DFT results

Calculations on Ir in an interstitial position in α-aluminum oxide (R-3c) (charge -2, spin 1/2, about C1 symmetry, nucleus: O with 3 Al at 1.81 to 1.92 Å and 1 Ir at 2.31 Å, part of the defect, 2.31 Å from the atom with the most spin) with HSE06 (remark: a lower, rearranged state exists) yield an isotropic ¹⁷O HFCC of -107 MHz, a ¹⁷O dipolar hyperfine coupling T (A∥ = a_iso + 2T) of -26.5 MHz, a ¹⁷O quadrupole coupling constant of -3.67 MHz, an EFG asymmetry parameter η of 0.89, a net spin within the atom's Voronoi cell of 0.157 electrons and a net s-electron spin within the atom's projector augmented-wave sphere of 0.013 electrons.
With r²SCAN on HSE06 geometries, we obtain for C on O's site next to Y on Hf's site in monoclinic HfO2 (P21/c) (charge 0, spin 1/2, on the O site with 3 Hf at a mean 2.08 Å, about C1 symmetry, nucleus: O with 1 C at 1.47 Å and 3 Hf at 2.22 Å, 1.47 Å from the atom with the most spin) (remark: in a test radical the isotropic part was over 25% off the all-electron value) an isotropic ¹⁷O HFCC of -20.2 MHz and a ¹⁷O dipolar hyperfine coupling T (A∥ = a_iso + 2T) of -10.5 MHz.
Calculations on a F substitutional on O paired with a Mg substitutional on Zr in m-zirconium dioxide (charge 0, spin 1/2, on the O site with 3 Zr at a mean 2.09 Å, about C1 symmetry, nucleus: O with 3 Zr at 2.05 to 2.21 Å, 2.66 Å from the atom with the most spin) with PBEsol on HSE06 geometries (remark: this charge is never the stable one) yield an isotropic ¹⁷O HFCC of -9.05 MHz, a ¹⁷O dipolar hyperfine coupling T (A∥ = a_iso + 2T) of -15.2 MHz, a ¹⁷O quadrupole coupling constant of -1.73 MHz and a net spin within the atom's Voronoi cell of 0.097 electrons.
With r²SCAN on HSE06 geometries, we obtain for a W substitutional on Hf paired with a vacant Zr site in ordered Hf0.5Zr0.5O2 (Pc) (polar orthorhombic phase, Hf and Zr in alternate (001) planes, charge -3, spin 1/2, about C1 symmetry, nucleus: O with 1 W at 2.06 Å, 1 Hf at 2.07 Å and 1 Zr at 2.16 Å, 2.06 Å from the atom with the most spin) (remark: in a test radical the isotropic part was over 25% off the all-electron value) an isotropic ¹⁷O HFCC of -7.19 MHz and a ¹⁷O dipolar hyperfine coupling T (A∥ = a_iso + 2T) of -5.01 MHz.
Calculations on a Pt substitutional on Ga in beta-gallium(III) oxide (C2/m) (charge 0, spin 1/2, on the Ga site with 6 O at a mean 2.00 Å, about C1 symmetry, nucleus: O with 3 Ga at 1.89 to 2.11 Å and 1 Pt at 2.06 Å, 2.06 Å from the atom with the most spin) with HSE06 yield an isotropic ¹⁷O HFCC of -12.6 MHz, a ¹⁷O dipolar hyperfine coupling T (A∥ = a_iso + 2T) of -2.91 MHz, a ¹⁷O quadrupole coupling constant of -3.33 MHz, an EFG asymmetry parameter η of 0.66, a net spin within the atom's Voronoi cell of 0.013 electrons and a net s-electron spin within the atom's projector augmented-wave sphere of 0.001 electrons.